crystal & space group & method & remark & result & lab value \\
\hline
Fe8Mn4Tb & Fmm2, #42 & r2SCAN & 4f moments left out & largest atomic moment 3.61 μB; magnetisation 1.25 T; size of the spin polarisation at Fermi level 30 %; lead of parallel spins over the best other order -85 meV per magnetic atom & - \\
ordered Cd0.2Zn0.8O & P3m1, #156 & r2SCAN & - & largest atomic moment 0.23 μB; magnetisation 0.00 T; size of the spin polarisation at Fermi level 60 %; lead of parallel spins over the best other order 16 meV per magnetic atom & - \\
RuSi2O7 & P-1 & r2SCAN+rVV10 & the magnetic order is undecided & largest atomic moment 1.10 μB; magnetisation 0.04 T & - \\
Li4AgO3 & Pmmm & HSE06 & - & largest atomic moment 0.47 μB; magnetisation 0.00 T; lead of parallel spins over the best other order -2 meV per magnetic atom & - \\
NiPd6TlH2 & P4/mmm & PBEsol & - & largest atomic moment 0.89 μB; magnetisation 0.00 T; size of the spin polarisation at Fermi level 0.00 %; lead of parallel spins over the best other order -28 meV per magnetic atom & - \\
MnO4Sr3 & Pmn21, #31 & r2SCAN & - & largest atomic moment 3.83 μB; magnetisation 0.00 T; lead of parallel spins over the best other order -136 meV per magnetic atom & - \\
Ni2Pd19Sr9 & P-3m1, #164 & r2SCAN & the magnetic order is undecided & largest atomic moment 0.82 μB; magnetisation 0.04 T; size of the spin polarisation at Fermi level 26 %; lead of parallel spins over the best other order 1 meV per magnetic atom & - \\
FeSbV & F-43m, #216 & r2SCAN & - & largest atomic moment 1.81 μB; magnetisation 0.00 T; size of the spin polarisation at Fermi level 97 % & - \\
Co2N3Ti3 & I4/mmm, #139 & r2SCAN & - & largest atomic moment 1.78 μB; magnetisation 0.49 T; size of the spin polarisation at Fermi level 15 %; lead of parallel spins over the best other order 7.7 meV per magnetic atom & - \\
Ba2TcO3 & Immm & r2SCAN & - & largest atomic moment 1.62 μB; magnetisation 0.00 T; size of the spin polarisation at Fermi level 0.00 %; lead of parallel spins over the best other order -166 meV per magnetic atom & - \\
BCoO5Ru & Cc, #9 & r2SCAN+U & - & largest atomic moment 2.56 μB; magnetisation 0.00 T; lead of parallel spins over the best other order -104 meV per magnetic atom & - \\
GeMn2Na2O5 & Pnma, #62 & r2SCAN & - & largest atomic moment 3.89 μB; magnetisation 0.00 T; lead of parallel spins over the best other order -104 meV per magnetic atom & - \\
AsCrTi & P-62m, #189 & r2SCAN & - & largest atomic moment 2.55 μB; magnetisation 0.55 T; size of the spin polarisation at Fermi level 51 %; lead of parallel spins over the best other order 90 meV per magnetic atom & - \\
Mn5Te8 & F-43m, #216 & r2SCAN & - & largest atomic moment 4.20 μB; magnetisation 0.60 T; size of the spin polarisation at Fermi level 100 %; lead of parallel spins over the best other order 25 meV per magnetic atom & - \\
Cr2O6W & P321, #150 & r2SCAN+U & - & largest atomic moment 2.48 μB; magnetisation 0.75 T; lead of parallel spins over the best other order 7 meV per magnetic atom & Cr2O6W (tetragonal, P42/mnm): ordered moment = 2.1 μB (for Cr, neutron diffraction) \\
Co3NbP2 & Pmn21, #31 & r2SCAN+rVV10 & - & largest atomic moment 1.59 μB; magnetisation 0.45 T; size of the spin polarisation at Fermi level 89 %; lead of parallel spins over the best other order 14 meV per magnetic atom & - \\